Task: estimate the DFT (r2SCAN) result for InPdHf (space group P-62c).
Answer: mean Bader basin volume (Hf) 15.2 Å³, mean Bader basin volume (Pd) 21.9 Å³ and mean Bader basin volume (In) 20.0 Å³

Task: estimate the DFT (r2SCAN) result for Au4AgSc5 (space group P4/mmm).
Answer: permittivity at 633 nm (ε1) -3.0 and permittivity at 633 nm (ε2) 5.6